Calculated properties

Zr2AuAg [I4/mmm], Zn substituting for Ag, 1 in 8 by r²SCAN+SOC (remark: doubtful: it includes the strain energy of another functional's geometry) => ΔE_sub -0.48 eV
ZrMoSi4C6 [Pmm2], Hf substituting for Zr, 1 in 4 by HSE (remark: doubtful: the cell isn't fully relaxed) => ΔE_sub -0.09 eV
AlInZnTe4 [I-4], substitutional Hg impurity at the In site (HgIn), 1 in every 5 substituted by r²SCAN+D3(BJ) (remark: doubtful: it includes the strain energy of another functional's geometry) => ΔE_sub 1.52 eV
nine-layer rhombohedral RuBaO3, substitutional Rb impurity at the Ba site (RbBa) (site 2 of 2), 1 in every 6 substituted by HSE => ΔE_sub 3.48 eV
chalcopyrite ZnGeAs2 [I-42d], Br substituting for As, 1 in 16 by r²SCAN => ΔE_sub 0.94 eV
La2CuO4 [Cmce], Cr substituting for Cu, 1 in 4 by r²SCAN => ΔE_sub -3.23 eV
Cu4Zn3 [I4/mmm], Ga substituting for Zn (next to 6 Cu and 8 Zn), 1 in 15 by SG4 (remark: doubtful: it includes the strain energy of another functional's geometry) => ΔE_sub -0.03 eV
RbCN5O2 [P1], substitutional Si impurity at the N site (SiN) (site 4 of 5), 1 in every 20 substituted by HSE => ΔE_sub -2.70 eV